Simulation summary

With r²SCAN+rVV10, we obtain for a rearranged form of bare C54-TiSi2(001), after adsorbing 0.6 F per nm² (surface unit cell of 1.57 nm²) (remark: a rebuilt layer, which a real surface needn't reach; from a provisional projection) a mean ICOHP of the intact back bonds to Si, Ti before the modification (surface Ti bonded to 1 F of the added atoms) of -1.90 eV and a mean ICOHP of the intact back bonds to Si, Ti after the modification (surface Ti bonded to 1 F of the added atoms) of -1.86 eV.